Simulation summary

## zinc-blende GaAs in F-43m, Re on Ga's site, net spin 1 μB at charge +1 and 0 μB at charge 0
HSE06 results
remark: such values missed their lab check
E$_{rel}$ (q = +1, from the q = 0 geometry): 0.07 eV
Huang–Rhys S of the final charge state +1 after a vertical transition at the geometry of charge state 0: 3.1
ħω_eff, charge state q = +1, along the +1/0 configuration coordinate: 21 meV
E$_{rel}$ (q = 0, from the q = +1 geometry): 0.07 eV
Huang–Rhys S of the final charge state 0 after a vertical transition at the geometry of charge state +1: 3.1
ħω_eff, charge state q = 0, along the +1/0 configuration coordinate: 22 meV